NbRu2Pt [P4/mmm]
functional: r²SCAN
ab-plane ρ × λ: 7.725 10⁻¹⁶ Ω m²
c-axis resistivity–mean free path product: 9.742 10⁻¹⁶ Ω m²

Hf2NbSi [P4/mmm], constrained to the Hf2NbGa lattice
functional: PBEsol
ab-plane ρ × λ: 10.00 10⁻¹⁶ Ω m²

LaSc2Zn [P4/mmm]
functional: PBEsol
ab-plane ρ × λ: 9.699 10⁻¹⁶ Ω m²
c-axis resistivity–mean free path product: 15.44 10⁻¹⁶ Ω m²
isotropic Poisson ratio (VRH): 0.241
longitudinal acoustic velocity (polycrystalline average): 4.111 km s⁻¹
transverse sound velocity v_t of the polycrystalline aggregate: 2.401 km s⁻¹
Debye characteristic temperature from elastic data: 278.1 K

TiNiSb [P6_3mc]
functional: PBEsol
ab-plane ρ × λ: 66.69 10⁻¹⁶ Ω m²
c-axis resistivity–mean free path product: 10.10 10⁻¹⁶ Ω m²
isotropic Poisson ratio (VRH): 0.296
longitudinal acoustic velocity (polycrystalline average): 5.015 km s⁻¹
transverse sound velocity v_t of the polycrystalline aggregate: 2.702 km s⁻¹
Debye characteristic temperature from elastic data: 355.8 K

RuCuNiAl3 [P3m1]
functional: PBEsol
ab-plane ρ × λ: 9.423 10⁻¹⁶ Ω m²
c-axis resistivity–mean free path product: 9.691 10⁻¹⁶ Ω m²
isotropic Poisson ratio (VRH): 0.365
longitudinal acoustic velocity (polycrystalline average): 6.009 km s⁻¹
transverse sound velocity v_t of the polycrystalline aggregate: 2.773 km s⁻¹
Debye characteristic temperature from elastic data: 399.4 K

ScZn2Sb [I4/mmm], constrained to the ScAu2Sb lattice
functional: r²SCAN
ab-plane ρ × λ: 10.38 10⁻¹⁶ Ω m²
c-axis resistivity–mean free path product: 7.580 10⁻¹⁶ Ω m²

SrMgIn2Al [I-4m2]
functional: PBEsol
ab-plane ρ × λ: 18.64 10⁻¹⁶ Ω m²
c-axis resistivity–mean free path product: 46.55 10⁻¹⁶ Ω m²
isotropic Poisson ratio (VRH): 0.239
longitudinal acoustic velocity (polycrystalline average): 4.187 km s⁻¹
transverse sound velocity v_t of the polycrystalline aggregate: 2.452 km s⁻¹
Debye characteristic temperature from elastic data: 274.5 K

TaIr2Cu [P4/mmm]
functional: SG4
ab-plane ρ × λ: 24.78 10⁻¹⁶ Ω m²
c-axis resistivity–mean free path product: 29.06 10⁻¹⁶ Ω m²

MgScCu2 [P4/mmm]
functional: r²SCAN
ab-plane ρ × λ: 10.14 10⁻¹⁶ Ω m²
c-axis resistivity–mean free path product: 7.667 10⁻¹⁶ Ω m²

V2W [I4/mmm]
functional: PBEsol
ab-plane ρ × λ: 4.535 10⁻¹⁶ Ω m²
c-axis resistivity–mean free path product: 5.851 10⁻¹⁶ Ω m²

Y2ScRh3 [P4/mmm]
functional: PBEsol
ab-plane ρ × λ: 14.51 10⁻¹⁶ Ω m²
c-axis resistivity–mean free path product: 13.16 10⁻¹⁶ Ω m²
isotropic Poisson ratio (VRH): 0.359
longitudinal acoustic velocity (polycrystalline average): 4.790 km s⁻¹
transverse sound velocity v_t of the polycrystalline aggregate: 2.245 km s⁻¹
Debye characteristic temperature from elastic data: 285.7 K

YRuZn [P-6m2]
functional: PBEsol
ab-plane ρ × λ: 14.09 10⁻¹⁶ Ω m²
c-axis resistivity–mean free path product: 18.19 10⁻¹⁶ Ω m²

Nb2TaRh [P4/mmm]
functional: r²SCAN
ab-plane ρ × λ: 7.870 10⁻¹⁶ Ω m²
c-axis resistivity–mean free path product: 11.08 10⁻¹⁶ Ω m²

Ag2GeSn [P4/mmm]
functional: PBEsol
ab-plane ρ × λ: 8.796 10⁻¹⁶ Ω m²
c-axis resistivity–mean free path product: 10.72 10⁻¹⁶ Ω m²
isotropic Poisson ratio (VRH): 0.450
longitudinal acoustic velocity (polycrystalline average): 3.347 km s⁻¹
transverse sound velocity v_t of the polycrystalline aggregate: 1.006 km s⁻¹
Debye characteristic temperature from elastic data: 127.5 K

Y2ZnAl [P4/mmm]
functional: r²SCAN
ab-plane ρ × λ: 18.09 10⁻¹⁶ Ω m²
c-axis resistivity–mean free path product: 23.65 10⁻¹⁶ Ω m²

alpha-Ta, ε_biax = -1% in the (111) plane
functional: PBEsol
ab-plane ρ × λ: 4.113 10⁻¹⁶ Ω m²
c-axis resistivity–mean free path product: 4.035 10⁻¹⁶ Ω m²
total energy per atom referenced to zero strain: 3.000 meV per atom
mean biaxial stress (tension positive): -2.944 GPa